PtInF6 in C2/m by rev-vdW-DF2 (remark: doubtful: a missing or small moment may come from starting with too little spin, or none) -> density of electronic states g(E) within roughly 0.4 eV on either side of the Fermi level 0.339 states/eV per atom
V2Fe3Al in P4/mmm by r²SCAN -> bulk elastic modulus 197 GPa
Cr3HfTi2N6 in P3m1, neutral nitrogen vacancy defect (Vac_{N}) (site 5 of 6), cell size N_atoms = 48 by r²SCAN -> average outward breathing displacement of the defect's nearest neighbours 0.075 Å, maximum displacement of a host atom from its unrelaxed position 0.077 Å
Sb2AsS2 in C2/m, molybdenum atom occupying an antimony lattice site (Mo_{Sb}) (3-fold site), site fraction 1/12 by HSE06 -> calculated largest gap near E_F 0.587 eV, calculated gap between the highest occupied and lowest unoccupied levels 0.587 eV, cell spin magnetic moment 3 μB, maximum local spin moment 2.441 μB